Simulation summary

Within r2SCAN+rVV10, the rock-salt magnesium monosulfide(100) surface [Fm-3m] is found to have a γ_surf of 0.63 J/m².